Simulation summary

We ran r²SCAN+rVV10 on the reaction [C5H7O2]* + Ru(tmm)(CO)3 → [C5H7O2]Ru(tmm)(CO)2* + CO (Ru(tmm)(CO)3 = tricarbonyl(trimethylenemethane)ruthenium) at a full inhibitor layer of acetylacetone (enol) (bound by Hacac → C5H7O2* + ½ H2; 3.3 per nm²) on Mo (110), bare (1.54 nm² of surface per supercell) (remark: not checked against measurements; a higher saddle may lie on the way; an unconfirmed saddle) and found that its transition-state energy (relative to the separated reactants) is 2.49 eV and its activation barrier (from the adsorbed state) is 3.03 eV.
We ran r²SCAN+rVV10 on the reaction O-H* + Hf(NMe2)4 → O-Hf(NMe2)3* + HNMe2 (Hf(NMe2)4 = tetrakis(dimethylamido)hafnium) at a full inhibitor layer of acetic acid (bound by AcOH + OH* → C2H3O2* + H2O; 3.4 per nm²), less one molecule per cell, on non-crystalline SiO2 with 4.1 surface OH groups per square nanometer (1.45 nm² of surface per supercell) (remark: not checked against measurements; from a constrained structure, not a true saddle; one patch of a glass that a learned potential made; the slab has a lower form) and found that its transition-state energy (relative to the separated reactants) is -0.89 eV and its activation barrier (from the adsorbed state) is 0.12 eV.